Si₀.₅Ge₀.₅(100)-(2×1) with the dangling bond of every dimer atom saturated by one Cl, surface Ge atom (bonded to 2 Si and Ge, and to C of the adsorbate; 1.9 Å below the adsorbate-free surface's top heavy atom) beside reacted ZnEt2 (split into C2H5ClZn (with Cl from the slab, on Cl) and C2H5 (on Ge)), coverage 0.82 per nm²
functional: PBEsol ΔSCF on r²SCAN+rVV10 geometries
remark: its lab check passed, but had no case like this; one random arrangement of the alloy; a 3p hole stands in for the 3d one; other products may be lower
EB(Ge 3d5/2) (adsorbate-free surface E_vac = 0, calibrated to one experimental line): 34.95 eV
ΔBE(Ge 3d5/2) vs. the substrate peak: -0.01 eV